{"compound": "orthorhombic Nb3MoRu2", "space_group": "Cmmm, No. 65", "system": "+1.5% biaxial strain in the (001) plane", "method": "HSE06", "calculated band gap [eV]": 0.00}
{"compound": "monoclinic Ag4SiGeTe6", "space_group": "Cm, No. 8", "method": "MACE-MPA-0 (machine-learned potential)", "formation energy [eV per atom]": -0.10}
{"compound": "MgCd2ZnO4", "space_group": "Pmm2", "method": "r2SCAN", "remark": "without LO-TO splitting", "highest zone-center phonon [cm⁻¹]": 520}
{"compound": "tetragonal Fe6PbSi", "space_group": "P4/mmm, No. 123", "method": "r2SCAN", "remark": "doubtful: it relaxed to a cell whose proportions differ from the given one's by over 8%", "elastic constant C13 [GPa]": 119.9, "elastic constant C33 [GPa]": 170.6, "elastic constant C44 [GPa]": 88.94, "largest spin moment on one atom [μB]": 2.762, "Poisson's ratio (Hill average)": 0.388, "longitudinal speed of sound in a polycrystal [km/s]": 4.630}
{"compound": "trigonal BaSrCd2O2S2", "space_group": "P3m1, No. 156", "method": "r²SCAN+D3(BJ)", "remark": "without LO-TO splitting", "highest zone-center phonon [cm⁻¹]": 537}
{"compound": "tetragonal Sc2PtO2", "space_group": "I4/mmm, No. 139", "method": "PBEsol", "volume [Å³ per atom]": 14.0}
{"compound": "monoclinic MnC2N2SeS", "space_group": "Cm, No. 8", "method": "HSE06", "remark": "not the ground state", "largest spin moment on one atom [μB]": 4.249}
{"compound": "PbSnSSe", "space_group": "Cm", "method": "vdW-DF3-opt1", "formation energy [eV per atom]": -0.54}
{"compound": "SiGe", "space_group": "Pmma", "system": "+4.5% biaxial strain in the (010) plane", "method": "TASK", "remark": "doubtful: the gap is so narrow that the bands may be crossed or inverted", "calculated smallest direct gap [eV]": 0.709}
{"compound": "rhombohedral Sb4SSe3Te2", "space_group": "R3m, No. 160", "method": "EV93", "electron effective mass [electron masses]": 0.22}
{"compound": "tetragonal MgCdSe2", "space_group": "P-4m2, No. 115", "system": "-0.75% biaxial strain in the (100) plane", "method": "PBEsol", "remark": "without LO-TO splitting", "highest zone-center phonon [cm⁻¹]": 309}
{"compound": "NaGaS2", "space_group": "I4/mcm", "method": "PBEsol", "formation energy [eV per atom]": -0.91}
{"compound": "cubic Al4SbAs3", "space_group": "Pm-3m, No. 221", "method": "OFR2", "formation energy [eV per atom]": -0.14}
{"compound": "Cd2Ni3Si", "space_group": "R-3m", "system": "on the lattice of Mg2Ni3Si", "method": "r2SCAN", "remark": "without LO-TO splitting", "highest zone-center phonon [cm⁻¹]": 422}
{"compound": "tetragonal Ba4MgAl", "space_group": "P4/mmm, No. 123", "system": "on the lattice of Ba4MgIn", "method": "HISS", "density of states within about 0.2 eV of the Fermi level [states/eV per atom]": 0.698}
{"compound": "Mo3S3Se2Te", "space_group": "P3m1", "system": "+1.6% uniaxial strain along [1-100]", "method": "r²SCAN+rVV10", "calculated band gap [eV]": 0.00}